Computed values

Hf2N2O (space group P21/m), selenium-on-nitrogen substitution (Se_N) (4-fold site), 1 in 16 by r2SCAN+rVV10 -> energy of substitution 2.5 eV
Ag2HfCl6, Pb substituting for Ag in a sheet, 1 in 8 by DFT-PBEsol -> energy of substitution 0.2 eV
Ba2Mg3Al (space group R-3m), Sn substituting for Al, 1 in 4 by DFT-HSE06 (remark: doubtful: it includes the strain energy of another functional's geometry) -> energy of substitution -1.2 eV
LaPd7 (space group Fm-3m), yttrium-on-lanthanum substitution (Y_La), 1 in 4 by PET-OMat-S (machine-learned potential) -> energy of substitution -0.2 eV
NaNb3O8 (space group Pmmn), Ta substituting for Nb (4-fold site), 1 in 12 by DFT-PBEsol (remark: doubtful: two programs disagree under PBEsol) -> energy of substitution -0.5 eV
potassium vanadium antimonide (space group P6/mmm), silicon-on-antimony substitution (Si_Sb) (3-fold site), 1 in 15 by DFT-PBEsol -> energy of substitution 0.3 eV
Ir5Rh (space group Amm2), palladium-on-rhodium substitution (Pd_Rh), 1 in 6 by DFT-r2SCAN -> energy of substitution 0.5 eV
GaAl2Te3 (space group C2/m), silicon-on-aluminum substitution (Si_Al) (next to 1 Al and 3 Te), 1 in 12 by rev-vdW-DF2 (remark: doubtful: it includes the strain energy of another functional's geometry) -> energy of substitution 1.7 eV
In4Al4P5Sb3 (space group Pm), germanium-on-phosphorus substitution (Ge_P) (site 4 of 5), 1 in 10 by DFT-PBEsol (remark: doubtful) -> energy of substitution 1.0 eV
Ta3TiV2C6 (space group P3m1), Ge substituting for C (site 2 of 6), 1 in 24 by PET-OMAD-S (machine-learned potential) -> energy of substitution 3.8 eV
monoclinic Ga2S3 (space group Cc), Na substituting for Ga (site 2 of 2), 1 in 12 by WC (remark: doubtful: it includes the strain energy of another functional's geometry) -> energy of substitution 0.8 eV
Pb7S3Se4 (space group Cm), Te substituting for Se (site 1 of 4), 1 in 12 by SG4 (remark: doubtful: it includes the strain energy of another functional's geometry) -> energy of substitution 0.5 eV
3C-SiC (space group F-43m), Mg substituting for Si, 1 in 27 by DFT-PBEsol -> energy of substitution 4.4 eV
Fe2NiTe2, gallium-on-iron substitution (Ga_Fe) in a sheet, 1 in 8 by DFT (LDA) (remark: doubtful: it includes the strain energy of another functional's geometry) -> energy of substitution 0.2 eV
NiAs-type titanium monosulfide, tin-on-titanium substitution (Sn_Ti), 1 in 18 by DFT-PBEsol -> energy of substitution 5.0 eV
Ba3Ca (space group C2/m), strontium-on-calcium substitution (Sr_Ca), 1 in 8 by MACE-MPA-0 (machine-learned potential) -> energy of substitution -0.1 eV
Li3H3N2 (space group Pm), oxygen-on-nitrogen substitution (O_N) (4-fold site), 1 in 8 by MACE-MPA-0 (machine-learned potential) -> energy of substitution -1.1 eV
KSn2I5 (space group Fmmm), indium-on-tin substitution (In_Sn), 1 in 8 by PET-MAD-S 1.6 (machine-learned potential) -> energy of substitution 0.2 eV
Ag2La4HgSn (space group Pmmm), Pb substituting for Sn, 1 in 4 by r2SCAN+rVV10+SOC (remark: doubtful: it includes the strain energy of another functional's geometry) -> energy of substitution 0.2 eV
PbSnTe2 (space group Amm2), antimony-on-tin substitution (Sb_Sn), 1 in 6 by optB88-vdW (remark: doubtful) -> energy of substitution 0.8 eV
Nb4InGaB2 (space group P-6m2), mercury-on-gallium substitution (Hg_Ga), 1 in 4 by DFT-HSE06 -> energy of substitution 1.1 eV
CV2 (space group P-3m1), silver-on-vanadium substitution (Ag_V), 1 in 18 by DFT-PBEsol -> energy of substitution 3.5 eV
Ta2MoSi2C5 (space group P3m1), B substituting for Si (site 1 of 2), 1 in 8 by DFT-HSE06 (remark: doubtful: it includes the strain energy of another functional's geometry) -> energy of substitution 2.0 eV
Ag2GeS3 (space group Cmc21), Ga substituting for Ge, 1 in 6 by r2SCAN+D3(BJ)+SOC (remark: doubtful: it includes the strain energy of another functional's geometry) -> energy of substitution -0.5 eV